{"formula": "monoclinic S2Ti", "sg": "C2/m", "case": "free-standing 2D crystal, 4L", "xc": "r2SCAN-L", "remark": "doubtful: the gap is so narrow that the bands may be crossed or inverted", "calculated smallest direct gap [eV]": 0.552}
{"formula": "V4PdS8", "sg": "I-4m2", "case": "neutral O interstitial, 26-atom cell", "xc": "r2SCAN", "largest shift of a host atom [Å]": 1.486}
{"formula": "triclinic LaOSr", "sg": "P-1", "case": "neutral lanthanum vacancy (VLa) (site 2 of 2), 36 atoms per supercell", "xc": "HSE06", "density of states within about 0.4 eV of the Fermi level [states/eV per atom]": 0.644}
{"formula": "Pd4Au5", "sg": "Immm", "case": "(001) surface, 11.9 Å film", "xc": "r2SCAN", "surface energy [J/m2]": 1.65}
{"formula": "Ga3AlP3As", "sg": "Pmm2", "case": "O substituting for P (site 3 of 6), 1 in 12", "xc": "PBEsol", "substitution energy [eV]": -0.62}
{"formula": "Y2TeSe", "sg": "P4mm", "case": "(110) surface, 5.8 Å film", "xc": "r2SCAN", "density of states within about 0.2 eV of the Fermi level [states/eV per atom]": 0.472}
{"formula": "D022 Al3V", "xc": "HSE12s", "density of states within about 0.4 eV of the Fermi level [states/eV per atom]": 0.204}
{"formula": "La4CoCl5", "sg": "C2/m", "xc": "LDA", "remark": "doubtful: it includes the strain energy of another functional's geometry", "formation energy [eV/atom]": -1.76}
{"formula": "BaAuSb", "sg": "P63/mmc", "case": "Cs substituting for Ba, 1 in 8", "xc": "r2SCAN", "lattice constant a [Å]": 4.765, "lattice constant c [Å]": 9.710, "mean distance from the doped site to its 12 nearest neighbours [Å]": 3.725, "change in volume per atom [%]": 1.576}
{"formula": "monoclinic Au3PdTi8V4", "sg": "Cm", "xc": "PBEsol", "calculated band gap [eV]": 0.00}
{"formula": "chalcopyrite As2SiZn", "sg": "I-42d", "case": "nickel replacing zinc (NiZn), site fraction 1/8", "xc": "vdW-DF", "remark": "doubtful: the moment doesn't fit the electron count, so bands are partly filled on this k-mesh", "net spin moment of the cell [μB]": 1.299, "largest spin moment on one atom [μB]": 0.672}
{"formula": "monoclinic FeSb5Zr10", "sg": "C2", "case": "titanium replacing zirconium (TiZr) (6-fold site), site fraction 1/20", "xc": "r2SCAN", "density of states within about 0.4 eV of the Fermi level [states/eV per atom]": 0.714, "spin polarisation near the Fermi level [%]": -3.30, "net spin moment of the cell [μB]": 5.41, "largest spin moment on one atom [μB]": 2.596}
{"formula": "(010) orthorhombic HfPd4Pt3 surface", "sg": "Immm", "case": "9.9 Å thick layer", "xc": "SevenNet-l3i5 (machine-learned potential)", "surface energy [J/m2]": 1.55}
{"formula": "monoclinic CuPSe3Tl", "sg": "P2_1/c", "case": "indium replacing thallium (InTl), site fraction 1/8", "xc": "DD-PBE0", "calculated widest gap near the Fermi level [eV]": 2.264, "calculated gap between filled and empty levels [eV]": 2.264}
{"formula": "PbFCl-type CaClH", "xc": "HSE06", "calculated widest gap near the Fermi level [eV]": 5.033, "calculated gap between filled and empty levels [eV]": 5.033}
{"formula": "orthorhombic S2Sc2Se", "sg": "Immm", "xc": "HSE06", "calculated widest gap near the Fermi level [eV]": 2.142, "calculated gap between filled and empty levels [eV]": 2.142}
{"formula": "trigonal AlAs4Ga3", "sg": "P3m1", "case": "carbon replacing arsenic (CAs) (site 1 of 4), site fraction 1/16", "xc": "r2SCAN", "substitution energy [eV]": 2.91}
{"formula": "cubic Al3Fe2Si", "sg": "Fd-3m", "case": "thallium replacing aluminum (TlAl), site fraction 1/12", "xc": "HSE06", "substitution energy [eV]": 2.31}
{"formula": "tetragonal BiPd5Se2", "sg": "I4/mmm", "case": "free-standing 2D crystal, 1L nanosheet", "xc": "r2SCAN+D3(BJ)", "density of states within about 0.2 eV of the Fermi level [states/eV per atom]": 0.537}
{"formula": "monoclinic Ge4Si5Sn3", "sg": "Pm", "case": "neutral silicon vacancy (VSi) (site 4 of 5), 24 atoms per supercell, pure elements as reference", "xc": "LDA", "remark": "doubtful: it includes the strain energy of another functional's geometry", "formation energy [eV]": 2.02}
{"formula": "orthorhombic Ni6Pt5V", "sg": "Immm", "xc": "HSE06", "density of states within about 0.4 eV of the Fermi level [states/eV per atom]": 0.742}
{"formula": "YNi6Ge6", "sg": "P6/mmm", "xc": "r2SCAN", "formation energy [eV/atom]": -0.35}
{"formula": "trigonal Mo2S8SnV", "sg": "P3m1", "case": "antimony replacing molybdenum (Sb_{Mo}) (site 1 of 2), site fraction 1/6", "xc": "r2SCAN", "remark": "doubtful: it includes the strain energy of another functional's geometry", "substitution energy [eV]": 4.43}
{"formula": "orthorhombic MoN2Nb", "sg": "Pmma", "case": "neutral nitrogen self-interstitial (N_{i}), 32 atoms per supercell, pure elements as reference", "xc": "PBEsol", "formation energy [eV]": 2.86}